Simulation summary

* surface reaction Ru(CH$_{2}$CHCH$_{2}$)* + O* = Ru* + CH$_{2}$CHCH$_{2}$O* on the (0001) facet of Ru: rev-vdW-DF2 (remark: this method puts whole depositions too far uphill) reaction energy at infinite separation of the adsorbed species 0.89 eV
* Ge(001)-(2×1):H, reaction H* + H* → H2(g) (recombinative desorption) at the two atoms of one dimer (Ge-H and Sn-H), A = 2.56 nm² per surface cell: r2SCAN+rVV10 (remark: not checked against measurements; the surface rearranged as it relaxed) ΔE to the non-interacting products (reaction energy) 1.03 eV, reaction energy ΔE before by-product desorption, products adsorbed 0.97 eV, energy needed to release the adsorbed product into the gas phase 0.06 eV
* the reaction CH2CHC* → CHCHC* + H* on Si-terminated TiSi(210) (axes b < c < a): RPBE//rev-vdW-DF2 (remark: not checked against measurements) reaction energy at infinite separation of the adsorbed species 0.37 eV
* dissociation of adsorbed CH$_{3}$C(C)CH$_{2}$ into adsorbed CH$_{3}$C(C)CH and H on Ir(111): rev-vdW-DF2 (remark: not checked against measurements) reaction energy at infinite separation of the adsorbed species 0.07 eV
* pristine α-Al$_{2}$O$_{3}$(0001), ligand transfer O* + Hhfac → O-H* + hfac*, which hands hfac to a top Al atom (originally bonded to 3 O), surface area of 1.37 nm² per cell: ωB97M-V//r2SCAN+rVV10 (remark: not checked against measurements) ΔE from the separated reactants to the product -2.25 eV, reaction energy (from the separated reactants to the product, in the surface's lowest form found) -3.04 eV
* decomposition of *CNH$_{2}$ to *NH$_{2}$ and *C on C-modified Rh(111) (C adatom coverage 4.0 nm⁻²), in-plane cell area 1.01 nm²: optB88-vdW//rev-vdW-DF2 (remark: not checked against measurements) reaction energy at infinite separation of the adsorbed species 0.92 eV
* a-SiO$_{2}$ (4.1 OH/nm²), reaction OH* + nPrCOOH → C4H7O2* + H2O (nPrCOOH = butanoic acid), A = 1.45 nm² per cell: HSE06-D3(BJ)//r2SCAN+rVV10 (remark: not checked against measurements; one patch of a glass that a learned potential made; the slab has a lower form) adsorbed-product state energy with respect to the isolated reactants -0.73 eV, overall reaction energy, separated reactants to separated products -0.11 eV, energy cost of desorbing the volatile by-product 0.62 eV
* the reaction SiH2I2* → SiH2I* + I* on Si-terminated C54-TiSi2(111): r2SCAN+rVV10//rev-vdW-DF2 (remark: not checked against measurements; a pose with a barely broken bond is lower) reaction energy at infinite separation of the adsorbed species -0.92 eV